DFT results

With anisotropic Eliashberg theory in PBEsol, we obtain for pyrite-type rhodium diselenide (#205) a Tc obtained by solving the anisotropic Eliashberg equations of 10.6 K. In experiments on RhSe2 (Pa-3), the superconducting temperature is 6 K (C2).
Calculations on SrAu2Si2 (#139) with anisotropic Eliashberg theory in PBEsol yield a Tc obtained by solving the anisotropic Eliashberg equations of 0.4 K.
With anisotropic Eliashberg theory in PBEsol, we obtain for LiPtTe (#216) a Tc obtained by solving the anisotropic Eliashberg equations of 1.8 K.
Calculations on Laves phase KBi2 with anisotropic Eliashberg theory in PBEsol yield a Tc obtained by solving the anisotropic Eliashberg equations of 3.1 K. Experimentally, it has a superconducting temperature of 3.58 K.
Calculations on HfTi2 (#191) with anisotropic Eliashberg theory in PBEsol yield a Tc obtained by solving the anisotropic Eliashberg equations of 1.1 K.
With anisotropic Eliashberg theory in PBEsol, we obtain for Mg3AgAl3Si2 (#189) a Tc obtained by solving the anisotropic Eliashberg equations of 0.3 K.
Calculations on CaAu2 (Imma) with anisotropic Eliashberg theory in PBEsol yield a Tc obtained by solving the anisotropic Eliashberg equations of 0.0 K.
Calculations on Ba2PtGa (#38) with anisotropic Eliashberg theory in PBEsol yield a Tc obtained by solving the anisotropic Eliashberg equations of 3.1 K.
Calculations on BaAu (#225) with anisotropic Eliashberg theory in PBEsol yield a Tc obtained by solving the anisotropic Eliashberg equations of 0.0 K.
Calculations on RhPb2 (#140) with anisotropic Eliashberg theory in PBEsol yield a Tc obtained by solving the anisotropic Eliashberg equations of 0.9 K. Experimentally, it has a superconducting temperature of 2.66 K (C16).
With anisotropic Eliashberg theory in PBEsol, we obtain for La4PtZn (Pmn21) a Tc obtained by solving the anisotropic Eliashberg equations of 5.1 K.
With anisotropic Eliashberg theory in PBEsol, we obtain for Ti2NH (#156) a Tc obtained by solving the anisotropic Eliashberg equations of 0.0 K.
Calculations on LuRuH (#123) with anisotropic Eliashberg theory in PBEsol yield a Tc obtained by solving the anisotropic Eliashberg equations of 0.0 K.
Calculations on Tc2OsC (#187) with anisotropic Eliashberg theory in PBEsol yield a Tc obtained by solving the anisotropic Eliashberg equations of 0.4 K.
With anisotropic Eliashberg theory in PBEsol, we obtain for Ra2Pt2Ag (#71) a Tc obtained by solving the anisotropic Eliashberg equations of 0.0 K.
With anisotropic Eliashberg theory in PBEsol, we obtain for MoSi2-type Zr2Pd (#139) a Tc obtained by solving the anisotropic Eliashberg equations of 0.4 K.